Computed values

Nb3VO8 (P2/m, No. 10), (001) biaxial strain, ε = -3%
functional: DFT-PBE
net magnetic moment: 0.20 μB/atom

CaMnF2I2 (R-3m, No. 166)
functional: DFT-r2SCAN
net magnetic moment: 0.83 μB/atom